{"formula": "Mn3Pd3Ge2", "sg": "P-62m", "xc": "r²SCAN", "density [g/cm³]": 8.61, "energy above the convex hull of competing phases [meV/atom]": 95, "E_coh [eV atom⁻¹]": 4.06, "electronic density of states at the Fermi level N(EF) [per eV per atom]": 0.33}
{"formula": "Zr10Co10Ga10H9", "sg": "P-4", "xc": "r²SCAN", "atomic volume [Å3/atom]": 12.6}
{"formula": "NbNi3B4", "sg": "P63/m", "xc": "GGA-PBE", "magnetization M [μB per atom]": 0.00}
{"formula": "Cs2KP", "sg": "Pmmn", "xc": "DD-RSH-CAM with spin-orbit coupling", "computed Eg [eV]": 1.29}
{"formula": "Fe2Rh2O5F3", "sg": "Amm2", "xc": "r²SCAN+U", "computed Eg [eV]": 0.00}
{"formula": "BaCo(CO3)2", "sg": "R-3m", "xc": "PBEsol+U+V (U and V by linear response)", "maximum local magnetic moment (PBEsol+U+V) [Bohr magnetons]": 2.63}
{"formula": "LiV2Cl5", "sg": "C2221", "xc": "r²SCAN+U+rVV10", "computed direct gap Eg^dir [eV]": 2.87}
{"formula": "NiPdAs", "sg": "Imm2", "case": "NM calculation", "xc": "r²SCAN", "computed Eg [eV]": 0.00}
{"formula": "Zr3Fe2Ge3", "sg": "Cmcm", "xc": "r²SCAN", "formation energy per atom [eV atom⁻¹]": -0.63}
{"formula": "RbPbBiFe2S6", "sg": "C2/m", "xc": "r²SCAN", "magnetization M [μB per atom]": 0.00}
{"formula": "Sb2O2(SO4)", "sg": "C2", "xc": "GGA-PBE", "magnetization M [μB per atom]": 0.00}
{"formula": "MnSiO4", "sg": "C2/m", "xc": "r²SCAN+U", "magnetization M [μB per atom]": 0.00}